Simulation summary

tetragonal MgY2Ge2 in P4/mbm was studied in rSCAN, where its density of states within about 0.2 eV of the Fermi level equals 0.242 states/eV per atom.
Within vdW-DF, monoclinic TaNb3AsP3 in Cm (+2% (001) biaxial strain) (remark: doubtful) is found to have a density of states within about 0.2 eV of the Fermi level of 0.156 states/eV per atom.